First-principles data

Formula & System & Functional & Remark & Result \\
\hline
substitutional Mg on Al sites at the (112)[1$\bar{1}$0] symmetric tilt grain boundary of θ-phase CuAl$_{2}$ & 1 solute atom per 0.83 nm² & DFT-PBEsol & not checked against measurements & segregation energy from a substitutional site in bulk CuAl2 (negative if bound) (most stable site) -0.38 eV \\
Mn substituting for Cu at the coincidence interface of Al-terminated θ-CuAl2(001) with O-terminated α-quartz SiO2(0001) & substituting on the most open Cu site, one solute atom per 1.08 nm², matched at 3:5 surface cells, rotated by 15°, SiO2 strained by 3.5% and -0.4% & DFT-r2SCAN & not checked against measurements; an idealized interface, with no sites tried inside the SiO2; the partner has distorted & segregation energy from a substitutional site in bulk CuAl2 (negative if bound) -0.13 eV \\
Cl substituting for Cu at the metastable form of the coincidence interface of Al-terminated θ-CuAl2(001) with N-terminated WC-type TaN(0001) & substituting on the most open Cu site, one solute atom per 1.08 nm², matched at 3:15 surface cells, rotated by 15°, TaN strained by 0.1% and -3.7% & DFT-r2SCAN & not checked against measurements; an idealized interface, with no sites tried inside the TaN; the clean interface may be only metastable; a lower structure may exist; the solute relaxes over 1 Å off that site & segregation energy from a substitutional site in bulk CuAl2 (negative if bound) -2.61 eV \\